Computed values

Task: estimate the GGA-PBEsol result for a neutral Ag monovacancy (V_{Ag}) (site 1 of 3) in AlGa3Ag4Ba2 in C222 (30-atom supercell).
Answer: mean density of states in a window of roughly ±0.4 eV centred on E_F 0.597 states/eV per atom